Calculated properties

an unsupported 6-cation-layer Hf0.5Zr0.5O2 (101) slab cleaved from the tetragonal P42/nmc phase (indexed on a 3.6 × 3.6 × 5.2 Å cell, Hf and Zr in alternate planes, bare, doped with 1 La for Hf and 1 interstitial H per 45 Å² cell, dopants in the middle layers) was studied in r2SCAN+rVV10 (remark: not checked against measurements; the doped film is only metastable), where its mean CN_eff(La) equals 7.8, its mean La–ligand bond length equals 2.439 Å, its average q_Bader(La) equals 2.15 e, its nearest La–H separation equals 2.99 Å and its mean Δ(bond vector) far from dopants equals 0.13 Å.

Within r2SCAN+rVV10, an unsupported 6-cation-layer ZrO2 (101) slab cleaved from the tetragonal P42/nmc phase (hkl for a 3.6 × 3.6 × 5.2 Å cell, adsorbate-free, 2 Zr → La substitution + 1 O vacancy per 45 Å² cell, La in cation layer 1 from the surface) (remark: not checked against measurements) is found to have a mean CN_eff(La) of 6.45, a mean La–ligand bond length of 2.428 Å, an average q_Bader(La) of 2.15 e, a min. La–La pair distance of 3.58 Å, a minimum La–oxygen vacancy separation of 4.12 Å and a mean Δ(bond vector) far from dopants of 0.03 Å.